Calculated properties

ZrGe2O6 (space group P-31m, no. 162); r²SCAN+D3(BJ) (remark: without LO-TO splitting); maximum zone-center phonon frequency (no LO-TO splitting) 776 cm^-1